Calculated properties

hydroxylated (1̄11) surface of monoclinic HfO₂ with 2.3 terminal and 2.3 bridging OH groups per nm², surface O atom (bonded to H and Hf, and to Ga of the adsorbate; donating an H bond to O; level with the adsorbate-free surface's top heavy atom) beside intact adsorbed GaCl3, areal coverage of 0.76 per square nanometer | PBEsol ΔSCF on r²SCAN+rVV10 geometries (remark: its lab check passed, but had no case like this) | core-level O 1s binding energy (from the vacuum level of the adsorbate-free surface, calibrated to one measured line): 537.07 eV | core-level O 1s binding-energy shift (relative to the substrate's own line): 1.72 eV
(101) surface of α-cristobalite SiO₂ with a single-silanol density of 4.9 nm⁻², surface O atom (bonded to H and Si, and to Fe of the adsorbate; donating an H bond to O; 0.3 Å below the adsorbate-free surface's top heavy atom) beside the adsorbed product of the step Fe(CO)5 → Fe(CO)4* + CO, areal coverage of 0.61 per square nanometer | PBEsol ΔSCF on r²SCAN+rVV10 geometries (remark: its lab check passed, but had no case like this; the product may have lower forms; less sure, as electrons probably drifted into a level that the hole pulls down) | core-level O 1s binding energy (from the vacuum level of the adsorbate-free surface, calibrated to one measured line): 539.00 eV | core-level O 1s binding-energy shift (relative to the substrate's own line): 1.05 eV
amorphous Al₂O₃ with a surface OH density of 7.2 nm⁻², surface O atom (bonded to 2 Al, and to Zn of the adsorbate; 2.2 Å below the adsorbate-free surface's top heavy atom) beside the adsorbed product of the step O-H* + ZnEt2 → O-ZnEt* + C2H6, areal coverage of 0.90 per square nanometer | PBEsol ΔSCF on r²SCAN+rVV10 geometries (remark: its lab check passed, but had no case like this; one small patch, and a learned potential made the glass; the surface is metastable, as it has a lower form; the product may have lower forms) | core-level O 1s binding energy (from the vacuum level of the adsorbate-free surface, calibrated to one measured line): 536.17 eV | core-level O 1s binding-energy shift (relative to the substrate's own line): 0.13 eV